H-terminated Si(111) (one H per surface Si atom), etch step (*Si)3Si(OH) + H2O(g) + NH3(g) → (*Si)2Si(OH)2 + *SiH + NH3(g) (H2O breaking the Si-Si back bond, with NH3 as the proton's relay), supercell cross-section 1.15 nm² | HSE06-D3(BJ)//r²SCAN+rVV10 (remark: its k-points omit Γ, so the gap may be too wide) | calculated initial thin-slab band gap including surface states: 1.84 eV | energy of the highest occupied state of the initial slab, referenced to vacuum: -5.22 eV | vacuum-referenced lowest unoccupied eigenvalue of the slab prior to the step: -3.37 eV | calculated electronic gap of the thin product slab (surface states included, no gas-phase products present): 1.91 eV | E_HOMO − E_vac of the slab (after the step, any gaseous product desorbed): -5.24 eV | lowest unoccupied energy level of the slab relative to vacuum after the reaction step and removal of any gaseous product: -3.33 eV
the product complex of the gas-phase ligand exchange Al(C2H5)F2 + Zn(C2H5)2 → Al(C2H5)2F + Zn(C2H5)F, singlet | PW6B95-D3(BJ)//ωB97X-D3(BJ) (remark: not checked against measurements) | relative enthalpy ΔH at 298 K (isolated reactants taken as zero): -97.5 kJ/mol
CuAu-I ordered InGaAs₂, carbon–carbon complex (C(As)–C(As)), In and Ga in alternate (001) planes (the real alloy is mostly random), charge +2, C1 symmetry, local vibrational mode: the highest of 4 found about its light atoms, mainly a stretch of C-C | DFT-r2SCAN | mode kinetic energy fraction on the second of the defect's two C atoms: 0.52 | fractional contribution of one of the defect's two carbon atoms to the kinetic energy of the mode: 0.48 | angle between the c axis and the displacement of the other of the two C atoms in the defect: 78 degrees
rutile-structured TiO₂ with Ti-site co-substitution of 1 Bi and 1 Ta per 16-f.u. supercell, lowest in energy of the arrangements tried, relaxed to σij = 0, C2 space group, indexed on the ideal rutile cell with a ≤ b | DFT (LDA) (remark: not checked against measurements; the rutile cell can't hold a distortion that may lower it; functionals disagree on how polar it is; undoped rutile TiO2 comes out much too soft; includes local shifts around the defects) | average Ti polar off-centering along a: 0.013 Å | mean polar displacement Δ_Ti along b: 0.013 Å | average polar shift of Ti in the c direction: 0.000 Å
Rh(110)/P21/c-HfO₂(001)/Rh(110) heterostructure in short circuit, 8 cation planes thick, clamped to the polar phase's lattice, twofold axis a along the polar phase's long axis, fcc Rh strained to fit the film, abrupt single-domain model, at the wider of its two interfaces | r²SCAN+rVV10 (remark: not checked against measurements) | interface distance d from the film's terminal cations to the electrode's first atomic layer: 2.60 Å | out-of-plane buckling of the electrode's atomic layer adjacent to the film: 0.23 Å | net charge of the nearer electrode half by Bader partitioning, normalised to interface area: 0.05 e/nm² | mean QTAIM charge of the outermost O atoms in the film: -1.20 e | maximum height of the film's O atoms above its outermost cation plane: 1.16 Å
adsorbate-free Ge(001)-(2×1), reaction H2O(g) → OH* + H* (dissociative adsorption; OH goes to the Sn atom and H to the Ge atom) at neighbouring atoms of two dimers in one row (bare Ge and bare Sn), periodic surface cell, 2.56 nm² | transition-state theory on r²SCAN+rVV10 (remark: this method missed its lab check on barriers) | log10 of the reaction rate per free site in s⁻¹ from the gas at 1 Torr and 300 °C: 0.9 | log10 of the reaction rate per free site in s⁻¹ from the gas at 1 Torr and 400 °C: 1.1 | log10 of the reaction rate per free site in s⁻¹ from the gas at 1 Torr and 500 °C: 1.2 | log10 k (s⁻¹) for barrier crossing from the adsorbed state, 300 °C: 5.4 | log10 k (s⁻¹) for barrier crossing from the adsorbed state, 400 °C: 6.4 | log10 k (s⁻¹) for barrier crossing from the adsorbed state, 500 °C: 7.1
amorphous In-Ga oxide (In:Ga = 1:1), In atom (neighbours O at 2.16, 2.20, 2.21, 2.21, 2.24 and 2.34 Å; nearest metal Ga at 3.05 Å; 6.21 Å from the defect) at an O vacancy holding one H (charge 0; as H on metal; the missing O was bonded to 1 In and 2 Ga; nearest metals In at 2.1 Å, Ga at 2.1 Å, Ga at 2.2 Å, Ga at 3.1 Å and In at 3.4 Å) | LAK on r²SCAN geometries (remark: not checked against measurements; a learned potential made the glass; the isotropic part lacks core polarization; this form is never the stable one in HSE06) | Fermi contact term for ¹¹⁵In: 103 MHz | principal hyperfine parameter Aii of ¹¹⁵In (smallest in magnitude): 100 MHz | intermediate-magnitude principal value of the ¹¹⁵In hyperfine tensor: 100 MHz | largest-magnitude principal value of the ¹¹⁵In hyperfine tensor: 107 MHz
H interstitial near the o-HfO₂(100)/a-SiO₂ interface, z = 0.7 Å into a-SiO₂ (z = 0 at interface 1), nearest bonded atoms 1 O at q = +1 and 1 Si at q = -1 | HISS (remark: one site in one model; a metastable level in HSE06; the same calculation in HSE06 missed its lab check) | (0/-1) charge transition level above the VBM of orthorhombic HfO₂: 1.60 eV
a-In–Ga–Zn–O with cation ratio In:Ga:Zn = 1:1:2, O atom (bonded to 2 Ga and 1 Zn; 3.49 Å from the defect) at interstitial H (charge +1; as a hydroxyl; nearest metals Ga at 2.5 Å, Zn at 2.6 Å, Ga at 2.7 Å, In at 2.7 Å and In at 2.8 Å) | LAK on r²SCAN geometries (remark: such values missed their lab check; a learned potential made the glass; includes a lasting rearrangement of the glass) | ¹⁷O quadrupole coupling C_Q (eQV_zz/h): 5.02 MHz
gaseous Rh(PMe3), name: (trimethylphosphine)rhodium | binary-encounter-Bethe (BEB) theory on G0W0 levels//ωB97X-D3(BJ) (remark: not checked against measurements) | maximum total electron ionization cross section σ_max: 23.5 Å² | electron kinetic energy at the ionisation cross-section peak (E_peak): 66 eV
bare Ru(0001), band of the skeletal bend at N bonded to two C and two Ru (mixed with the rock of CH3 bonded to N; symmetric Ru-N stretch of N bonded to two C and two Ru; the highest in wavenumber of 3 such; one mode per cell) at the reacting site before the step NMe2* + H* → HNMe2 (earlier: HNMe2 dissociates at a bond to H), 1.0 nm² cell | rev-vdW-DF2 (remark: not checked against measurements) | infrared intensity per cell for polarization perpendicular to the surface: 0.1 km/mol
zinc-blende GaAs (F-43m), Te on As's site next to interstitial H, charge 0, C3v symmetry, local vibrational mode: the highest of 2, mainly a stretch of Ga-H | PBEsol at r²SCAN's lattice | harmonic vibrational frequency (64-site supercell, single k-point): 1574 cm-1
orthorhombic titanium monosilicide (Pnma), antisite disorder, Bragg–Williams S = 0.75 (1 perfect order, 0 complete disorder), ferromagnetic initial moments, no thermal vibrations, orientationally averaged | LDA + Kubo-Greenwood on PBEsol geometries (remark: not checked against measurements; may be somewhat high, as the method gives the perfect crystal a resistivity too; the host has few or slow carriers, so it may be off severalfold; the lattice partly rebuilt itself on relaxing; a cell changed shape, which a film might not allow; relaxed without spin) | residual electrical resistivity of the up-spin subband alone (initial moments taken as spin up): 370 μΩ cm | spin-resolved residual resistivity for spin opposite to the starting magnetization: 370 μΩ cm
initially unpassivated InP(110) with nitrogen adsorbed to an areal density of 1.4 atoms/nm², 1.47 nm^2 surface supercell | r²SCAN+rVV10 (remark: a rebuilt layer, which a real surface needn't reach; this coverage is unstable against its neighbours, or a lower structure was missed; this method missed its lab check on level shifts) | ΔE_vac vs. the unmodified surface (referenced to the potential deep in the slab): 0.30 eV
gallium(III) nitride, lithium–scandium complex (Li(Ga)–Sc(Ga)), charge -1, spin 1/2, about C1 symmetry, nucleus: Ga with 4 N at 1.93 to 1.95 Å, 1.94 Å from the atom with the most spin, the higher in isotropic coupling's size of 2 such | r²SCAN on HSE06 geometries | e²qQ/h for ⁶⁹Ga: 12.3 MHz | spin density integrated over the atom's Voronoi cell: -0.007 electrons
hydroxylated monoclinic HfO₂ (1̄11) facet with 2.3 terminal OH and 2.3 μ-OH groups per nm², Cl atom (bonded to Nb; Cl-Nb 2.32 Å; one of 2 alike) of intact adsorbed NbCl5, coverage = 0.76/nm2 | r²SCAN on r²SCAN+rVV10 geometries (remark: a bond of the surface opens) | Bader atomic charge q(Cl) in the electronic ground state: -0.50 e | Bader charge on Cl in the core-hole state, including the charge of the hole: 0.09 e | adsorbate's uptake of Bader electrons in response to core ionisation (overstates the charge transfer): 0.19 | difference between the highest and lowest initial-state Cl 2p3/2 shifts of like atoms: 0.19 eV
decomposition of surface-bound CH₃CH(CH₃)OH to surface-bound CH₃CH(CH₃)O and H on Mo(110) with 10.7 coadsorbed O atoms per nm², cell cross-section 1.12 nm^2 | optB88-vdW//rev-vdW-DF2 (remark: the same calculation in rev-vdW-DF2 missed its lab check on clean surfaces' barriers; the layer has a lower arrangement that the search missed) | activation energy from the adsorbed reactant: 0.78 eV | transition-state energy relative to that on the clean surface, both referenced to the gas phase: 0.10 eV
the reaction Rh(C2H4)2(acac)* → Rh(CH3C(O)CHC(CH2)O)(C2H4)2* + H* on Rh(211) precovered with 7.9 NH per nm², 1.78 nm² cell, acac: acetylacetonate | optB88-vdW//rev-vdW-DF2 (remark: the same calculation in rev-vdW-DF2 missed its lab check on clean surfaces' barriers) | activation energy from the adsorbed reactant: 1.30 eV | TS energy vs. gas-phase reactant: -0.15 eV
WCl5 adsorbed on Si-terminated tetragonal WSi2(112) precovered with 6.4 Cl per nm², 1.24 nm² cell | optB88-vdW//rev-vdW-DF2 (remark: the same calculation in rev-vdW-DF2 missed its lab check on clean surfaces; the surface itself rearranges; the layer has a lower arrangement that the search missed; may include a further rebuilding of the surface; it binds differently on the clean surface) | ΔE_ads relative to the clean surface (positive = weaker adsorption): 2.11 eV
the gas-phase dissociative ionization e⁻ + W(C2Me2)(CO)5 → W(CO)5 + MeC≡CMe⁺ + 2 e⁻, C2Me2: 2-butyne | PBE0-D3(BJ)//ωB97X-D3(BJ) (remark: not checked against measurements) | thermochemical threshold at 0 K: 10.49 eV
gallium(III) phosphide, silicon–hydrogen complex (Si(Ga)–Hᵢ), charge +1, spin 1/2, about C3v symmetry, nucleus: P with 1 Si at 2.24 Å and 3 Ga at 2.38 to 2.41 Å, 4.31 Å from the atom with the most spin, mean of 3 alike | r²SCAN on HSE06 geometries (remark: this charge is never the stable one; the isotropic part lacks core polarization) | isotropic ³¹P hyperfine coupling constant: 11.6 MHz | dipolar ³¹P hyperfine coupling T (A∥ = A_iso + 2T): 6.92 MHz
clean (101) face of TiO₂ in the anatase structure, C atom (bonded to H and 2 C; one of 6 alike) of intact adsorbed MgCp2, coverage = 0.86/nm2 | r²SCAN ΔSCF on r²SCAN+rVV10 geometries (remark: not checked against measurements; partly dissociated, with a bond stretched by over 18%) | C 1s core-level shift (CLS) referenced to the C atom with H, 2 C and Mg neighbors in an isolated MgCp2 molecule: -1.18 eV | carbon 1s initial-state core-level shift relative to C bonded to H, 2 C and Mg in gaseous MgCp2: 0.23 eV | carbon 1s shift, final-state (screening) part, relative to C bonded to H, 2 C and Mg in gaseous magnesocene: -1.41 eV
amorphous In-Ga-O with In:Ga = 2:1, O atom (neighbours Ga at 1.86 Å (which has 4 O), In at 2.10 Å (5 O), In at 2.14 Å (6 O)), defect-free quenched configuration #8, spectral broadening 1 eV, measured ZnO peak used as the energy calibration standard | r²SCAN with half a core hole (remark: such values missed their lab check; a learned potential made the glass) | O K-edge XANES onset energy at σ = 0.25 Mb: 531.91 eV | O K-edge XAS centroid (528–548 eV): 538.63 eV | O K-edge XAS peak position (1st of 3 peaks): 534.2 eV | absorption peak position E_peak at the O K edge (peak 2 of 3): 539.1 eV | O K-edge absorption peak energy (3rd of 3 peaks): 545.9 eV
BF₃ precursor or reactant on a fluorinated monoclinic ZrO₂(1̄11) surface with 18.0 fluorine atoms per nm², molecular adsorbate, areal density 0.75 nm⁻² | r²SCAN+rVV10 (remark: not checked against measurements; the surface is metastable, as it has a lower form; a bond of the surface opens) | ΔE_ads (negative means binding): -0.65 eV
gaseous AlCp, name: (cyclopentadienyl)aluminium | binary-encounter-Bethe (BEB) theory on G0W0 levels//ωB97X-D3(BJ) (remark: this method missed its lab check) | maximum total electron ionization cross section σ_max: 15.6 Å²
interstitial H in amorphous In-Ga-Zn-O with an In:Ga:Zn atomic ratio of 1:2:1, sample mean, EF at the conduction-band edge, referenced to ½H₂ | DFT-HSE06 (remark: a learned potential made the glass; the activation energy is too high, to judge by measurements) | E_f + Em (lowest formation energy, long-range migration barrier), q = +1: 0.41 eV
reaction Cu(P(CH3)3)(Cp)* → Cu(P(CH3)3)* + (Cp)* on Al-terminated θ-CuAl2(001) precovered with 15.9 Al per nm², cell cross-section 1.83 nm^2 | harmonic transition-state theory on rev-vdW-DF2 (remark: this method missed its lab check on clean surfaces' barriers; the saddle has no imaginary mode on a rigid slab; the saddle is mainly another motion than the bond's breaking; may be too fast, as any rise to the separated fragments isn't counted) | log10 of the reaction probability per incident gas molecule at 300 °C: 0.0
LaF₃ (0001), reaction La(NH2)* + F* + NH3(g) → La(NH2)2* + HF(g) at a top La atom (originally bonded to 9 F), 1.33 nm^2 surface supercell | r²SCAN+rVV10 (remark: not checked against measurements; a state may be metastable) | reaction energy for uptake of the ligand: 1.69 eV
thermal ALD of Co on Co(0001) from Co(CO)3(NO), then CH3CH(CH3)OH, doses: 10 Pa for 2 s then 100 Pa for 10 s, with 5 s purges | a mean-field microkinetic model on RPBE//rev-vdW-DF2 (worse than guessing on published processes) (remark: this model missed its lab check; the model has no sink for the precursor's carbon, so any that stays limits growth; self-limited growth) | net areal density of Co atoms added per cycle at 300 °C: 2.6 atoms/nm²
N_O with added H near the a-SiO₂/a-InGaZnO₄ interface, at a depth of 3.0 Å in amorphous InGaZnO₄ from interface 1 | HISS (remark: one site in one model; the passivant doesn't stay bonded at the defect; not checked against measurements) | binding energy Eb referenced to an isolated H atom, positive for a bound state, with the defect charge unchanged at 0: 4.38 eV | Eb(H) at EF = EC of a-InGaZnO₄ (vs. free H atom, Eb > 0 means bound): 3.12 eV
pair of C-on-S defects facing each other across a suspended 2H-MoS₂ monolayer | DFT-HSE06 (remark: such sites, shapes and spins missed their lab check) | total spin moment, charge state +1: 1 Bohr magnetons | total spin moment, charge state 0: 0.0 Bohr magnetons | total spin moment, charge state -1: 1 Bohr magnetons | total spin moment, charge state -2: 0.0 Bohr magnetons
Al(CH₂CHCH₂)Cl₂* → AlCl₂* + CH₂CHCH₂* on Al-terminated NiAl(100) | harmonic transition-state theory on RPBE//rev-vdW-DF2 | 200 °C forward rate constant, log10(k/s⁻¹): 11.9 | 300 °C forward rate constant, log10(k/s⁻¹): 12.1 | 400 °C forward rate constant, log10(k/s⁻¹): 12.2 | log10 kb (s⁻¹ per site, unit coverages) at 300 °C: 6.6 | log10 of the reaction probability per incident gas molecule at 300 °C: 0.0